hydroxylated α-Al2O3(0001) (15.3 bridging OH/nm²), Cl atom (in Cl3Si; bonded to Si; accepting an H bond from O; one of 3 alike) of the adsorbed product of the step O-H* + SiCl4 → O-SiCl3* + HCl, coverage 0.73 × 10¹⁴ cm⁻² | r²SCAN ΔSCF on r²SCAN+rVV10 geometries (remark: not checked against measurements; the product may have lower forms) | Cl 2p3/2 binding energy minus that of Cl bonded to Si in gaseous SiCl4: -2.08 eV | initial-state contribution to the chlorine 2p3/2 chemical shift from chlorine bonded to silicon in SiCl4 vapour: -1.18 eV | final-state term of ΔBE(Cl 2p3/2) vs. gas-phase SiCl4 (reference Cl bonded to Si): -0.90 eV
bare NiSi(010), in the setting Pnma, whose b is the shortest axis, Cl atom (bonded to Si of the surface; Cl-surface Si 2.12 Å) of reacted GeCl4 (split into Cl3Ge (on Ni and Si) and Cl (on Si)), coverage 0.89 per nm² | PBEsol ΔSCF on r²SCAN+rVV10 geometries (remark: not checked against measurements; the thin slab distorts; the surface is metastable, as it has a lower form; other products may be lower) | Cl 2p3/2 BE shift (after adding the work function of the surface without adsorbates, reference: Cl attached to Ge in GeCl4 vapor): -3.11 eV
NH2/H-terminated Si(100)-(2×1) (one of each per dimer, all NH2 on the same side of the dimer row), Cl atom (bonded to Si; accepting an H bond from N) of intact adsorbed SiHCl3, coverage 0.85 × 10¹⁴ cm⁻² | PBEsol ΔSCF on r²SCAN+rVV10 geometries (remark: not checked against measurements) | Cl 2p3/2 binding energy minus that of Cl bonded to Si in gaseous SiHCl3: -3.73 eV
bare Mo(110), Cl atom (in Cl2Ti; bonded to Ti, and to Mo of the surface) of the adsorbed product of the step TiCl3* → TiCl2* + Cl* (earlier: TiCl4 dissociates at its bond to Cl), coverage 0.89 per nm² | r²SCAN ΔSCF on r²SCAN+rVV10 geometries (remark: not checked against measurements; the product may have lower forms) | Cl 2p3/2 BE shift (after adding the work function of the surface without adsorbates, reference: Cl attached to Ti in TiCl4 vapor): -2.41 eV | Cl 2p3/2 initial-state shift vs. Ti-bound Cl in TiCl4(g), adsorbate-free surface work function added: -0.04 eV | final-state relaxation contribution to the Cl 2p3/2 chemical shift from chlorine bonded to titanium in the free TiCl4 molecule, vacuum-referenced by adding the adsorbate-free surface's work function: -2.37 eV
bare W(110), Cl atom (bonded to Mo) of intact adsorbed MoO2Cl2, coverage 0.88 per nm² | r²SCAN ΔSCF on r²SCAN+rVV10 geometries (remark: not checked against measurements; partly dissociated, with a bond stretched by over 18%; at best metastable, as a reacted form is lower) | Cl 2p3/2 BE shift (after adding the work function of the surface without adsorbates, reference: Cl attached to Mo in MoO2Cl2 vapor): -3.82 eV | Cl 2p3/2 initial-state shift vs. Mo-bound Cl in MoO2Cl2(g), adsorbate-free surface work function added: -1.33 eV | final-state relaxation contribution to the Cl 2p3/2 chemical shift from chlorine bonded to molybdenum in the free MoO2Cl2 molecule, vacuum-referenced by adding the adsorbate-free surface's work function: -2.49 eV
non-crystalline InGaZnO4 carrying 6.9 OH per nm² of surface, Cl atom (bonded to Hf; accepting an H bond from O; Cl-Hf 2.43 Å) of intact adsorbed HfCl4, coverage 0.86 × 10¹⁴ cm⁻² | PBEsol ΔSCF on r²SCAN+rVV10 geometries (remark: not checked against measurements; one small patch, and a learned potential made the glass; the surface is metastable, as it has a lower form; a bond of the surface opens) | Cl 2p3/2 binding energy minus that of Cl bonded to Hf in gaseous HfCl4: -3.69 eV
(2×2)-O/Ru(0001) (0.25 ML, hcp hollow), Cl atom (bonded to 3 Ru of the surface) of reacted SnCl4 (split into Cl3Sn (on O and Ru) and Cl (on Ru)), coverage 0.99 × 10¹⁴ cm⁻² | PBEsol ΔSCF on r²SCAN+rVV10 geometries (remark: not checked against measurements; other products may be lower) | Cl 2p3/2 BE shift (after adding the work function of the surface without adsorbates, reference: Cl attached to Sn in SnCl4 vapor): -2.35 eV
Cu(111) (clean surface), Cl atom (bonded to Ta) of intact adsorbed TaCl5, coverage 1.14 × 10¹⁴ cm⁻² | PBEsol ΔSCF on r²SCAN+rVV10 geometries (remark: not checked against measurements; a charge-transfer final state, so the main line may lie higher) | Cl 2p3/2 binding energy plus the adsorbate-free surface's work function, minus the 2p3/2 binding energy of Cl bonded to Ta in gaseous TaCl5 at 2.27 Å from its heavy neighbor: -3.23 eV
non-crystalline HfO2 carrying 6.7 OH per nm² of surface, Cl atom (bonded to Ta, and to Hf of the surface) of intact adsorbed TaCl5, coverage 0.84 × 10¹⁴ cm⁻² | r²SCAN ΔSCF on r²SCAN+rVV10 geometries (remark: not checked against measurements; one small patch, and a learned potential made the glass; a bond of the surface opens) | Cl 2p3/2 BE relative to that of Cl bound to Ta in TaCl5 vapor (2.27 Å from the adjacent heavy atom): -2.93 eV | initial-state part of the Cl 2p3/2 shift (relative to Cl bonded to Ta in gaseous TaCl5, 2.27 Å from its heavy neighbour): -2.02 eV | final-state (screening) part of the Cl 2p3/2 shift (relative to Cl bonded to Ta in gaseous TaCl5, 2.27 Å from its heavy neighbour): -0.91 eV
(101) surface of α-cristobalite SiO2 with a single-silanol density of 4.9 nm⁻², Cl atom (bonded to Nb; Cl-Nb 2.26 Å) of intact adsorbed NbCl5, coverage 0.61 × 10¹⁴ cm⁻² | PBEsol ΔSCF on r²SCAN+rVV10 geometries (remark: not checked against measurements) | Cl 2p3/2 BE relative to that of Cl bound to Nb in NbCl5 vapor (2.27 Å from the adjacent heavy atom): -0.86 eV
bare Rh(111), Cl atom (bonded to 3 Rh of the surface; one of 3 alike) of reacted PCl3 (split into P (on Rh) and 3 × Cl (on Rh)), coverage 1.01 per nm² | PBEsol ΔSCF on r²SCAN+rVV10 geometries (remark: not checked against measurements; other products may be lower) | Cl 2p3/2 BE shift (after adding the work function of the surface without adsorbates, reference: Cl attached to P in PCl3 vapor): -2.44 eV
Ir(111) (clean surface), Cl atom (bonded to 3 Ir of the surface; one of 2 alike) of the adsorbed product of the step TiCl3* → TiCl2* + Cl* (earlier: TiCl4 dissociates at its bond to Cl), coverage 0.98 × 10¹⁴ cm⁻² | RPBE ΔSCF on r²SCAN+rVV10 geometries (remark: not checked against measurements; the product may have lower forms) | Cl 2p3/2 BE shift (after adding the work function of the surface without adsorbates, reference: Cl attached to Ti in TiCl4 vapor): -1.77 eV
β-Si3N4 (0001) with surface densities of 6.0 nm⁻² for NH2 and 6.0 nm⁻² for NH, Cl atom (in Cl4Si2; bonded to Si; Cl-Si 2.17 Å) of the adsorbed product of the step N-H* + N-Si(SiCl3)Cl2* → (N)2Si(SiCl3)Cl* + HCl (earlier: Si2Cl6 binds at N-H and loses Cl as HCl; SiCl3 = trichlorosilyl), coverage 0.67 × 10¹⁴ cm⁻² | HSE06 ΔSCF on r²SCAN+rVV10 geometries (remark: not checked against measurements; the product may have lower forms) | Cl 2p3/2 binding energy minus that of Cl bonded to Si in gaseous Si2Cl6: -4.32 eV
clean (110) surface of NiAl, Cl atom (bonded to Zr, and to Al of the surface; one of 4 alike) of intact adsorbed ZrCl4, coverage 1.08 × 10¹⁴ cm⁻² | PBEsol ΔSCF on r²SCAN+rVV10 geometries (remark: not checked against measurements) | Cl 2p3/2 BE shift (after adding the work function of the surface without adsorbates, reference: Cl attached to Zr in ZrCl4 vapor): -2.41 eV
clean (110) surface of RuAl, Cl atom (bonded to Sn, and to Ru of the surface; Cl-Sn 2.73 Å, Cl-surface Ru 2.48 Å) of intact adsorbed SnCl4, coverage 1.00 × 10¹⁴ cm⁻² | PBEsol ΔSCF on r²SCAN+rVV10 geometries (remark: not checked against measurements; partly dissociated, with a bond stretched by over 18%; at best metastable, as a reacted form is lower) | Cl 2p3/2 BE shift (after adding the work function of the surface without adsorbates, reference: Cl attached to Sn in SnCl4 vapor): -3.45 eV
clean (100) surface of TiN, Cl atom (in C3H7Cl2Si; bonded to Si, and to Ti of the surface; one of 2 alike) of reacted Si(nPr)Cl3 (split into C3H7Cl2Si (on Ti) and Cl (on Ti)), coverage 0.86 × 10¹⁴ cm⁻² | r²SCAN ΔSCF on r²SCAN+rVV10 geometries (remark: not checked against measurements; other products may be lower) | core-level Cl 2p3/2 binding-energy shift (relative to Cl bonded to Si in gaseous Si(nPr)Cl3, after adding the adsorbate-free surface's work function): -3.57 eV | initial-state part of the Cl 2p3/2 shift (relative to Cl bonded to Si in gaseous Si(nPr)Cl3, after adding the adsorbate-free surface's work function): -1.29 eV | final-state (screening) part of the Cl 2p3/2 shift (relative to Cl bonded to Si in gaseous Si(nPr)Cl3, after adding the adsorbate-free surface's work function): -2.28 eV
Co(0001) (clean surface), Cl atom (in Cl2Si; bonded to Si) of reacted Si2Cl6 (split into Cl3Si2 (on Co) and 3 × Cl (on Co)), coverage 1.19 × 10¹⁴ cm⁻² | RPBE ΔSCF on r²SCAN+rVV10 geometries (remark: not checked against measurements; other products may be lower) | Cl 2p3/2 BE shift (after adding the work function of the surface without adsorbates, reference: Cl attached to Si in Si2Cl6 vapor): -2.60 eV